DFT results

rev-vdW-DF2 predicts that H2(ads) on Br-precovered Mo(110) with an Br areal density of 3.6 × 10^14 cm⁻² (surface cell area 1.12 nm²) has a shortest bond from adsorbate H to surface Mo of 1.90 Å and a H-H bond length within the adsorbate of 0.87 Å.